Simulation summary

At the r²SCAN+U level, triclinic BaCa2V18O48 (space group P-1) shows a V/N of 13.9 Å3/atom.